First-principles data

We ran SevenNet-l3i5 (machine-learned potential) on a neutral Ir vacancy (site 2 of 2) in Sc3IrO6 (R-3) (40-atom cell, from the pure elements) and found that its ΔEf is -0.9 eV.
We ran HSE06+D3(BJ) on a neutral Sn vacancy (site 1 of 3) in HfSn3S8 (Pm) (24-atom cell) and found that its calculated energy gap between occupied and unoccupied states is 0.190 eV, its net spin magnetisation per cell is 0.000 μ_B and its largest on-site spin moment is 0.000 μ_B.
We ran MACE-MPA-0 (machine-learned potential) on Sc4InAl (P-6m2) and found that its arithmetic mean of the Voigt and Reuss shear moduli is 47.14 GPa, its aggregate Young's modulus Y (VRH) is 114.9 GPa, its elastic modulus C11 is 128.0 GPa, its elastic modulus C12 is 45.45 GPa, its elastic modulus C13 is 32.51 GPa and its elastic modulus C33 is 136.2 GPa.
We ran optPBE-vdW on a nanosheet of Mo1 Se4 Zr1 (Cm) (2 monolayers) (remark: doubtful) and found that its CBM depth below vacuum is 5.8 eV.
When Zn(In) in I5 In1 Pb2 (Fmmm) (1 out of 4) is calculated with TASK, the net spin magnetisation per cell is 1 μ_B and the largest on-site spin moment is 0.475 μ_B.
We ran DFT-PBEsol on Al2 Cu1 Ni2 Ti1 (010) (Amm2) (film thickness 6.3 Å) and found that its E_vac − EF is 4.6 eV.
We ran DFT-PBEsol on C(i)^0 in C1 Hf4 N4 Ti1 (I4/m) (relative to the pure elements, supercell of 30 atoms) and found that its ΔEf is 4.0 eV.
When the (001) surface of PtCu (I41/amd) (20.9 Å film) is calculated with DFT-r2SCAN, the DOS near EF (about ±0.2 eV) is 0.926 states/eV per atom.
When Na(Sr) in infinite-layer SrCuO2 (1 out of 8) is calculated with BEEF-vdW, the DOS near EF (about ±0.4 eV) is 0.316 states/eV per atom.
We ran DFT-PBEsol on La6Sc3CoPt5 (Pm) (middle pair) and found that its DOS near EF (about ±0.4 eV) is 0.991 states/eV per atom and its pair association energy (negative favors association) is -0.047 eV.
When Bi1 Br1 Ca4 Te2 (100) (I4/mmm) (film thickness 9.4 Å) is calculated with DFT-HSE06, the mean NN distance is 3.103 Å, the slab thickness d between the centres of the outermost atoms is 6.564 Å and the smallest interatomic separation is 3.014 Å.
We ran r2SCAN+D3(BJ)-ATM on S(F) (site 1 of 2) in Cd1 F6 Fr2 K1 (I4/m) (1 out of 18) (remark: doubtful: it includes the strain energy of another functional's geometry) and found that its ΔE_sub is 4.1 eV.
When a neutral P interstitial in In5GaP5As (Pmm2) (24-atom cell, from the pure elements) is calculated with WC (remark: doubtful: it includes the strain energy of another functional's geometry), the ΔEf is 2.6 eV.
We ran MACE-MPA-0 (machine-learned potential) on Al2 Lu1 Ni1 (001) (Cmcm) (film thickness 13.5 Å) and found that its surface energy σ is 1.7 J/m2.
We ran Hartree-Fock on ordered Cs2AgP0.5As0.5 (Amm2) and found that its calculated VBM–CBM gap is 6.6 eV.
When a (100) thin film of Co2 Ni5 Pd2 (slab thickness of about 10 Å, indexed in the ordered cell, Co atoms nearest the surface replaced with Fe) is calculated with DFT-r2SCAN, the magnetic moment is 1.0 μ_B/atom.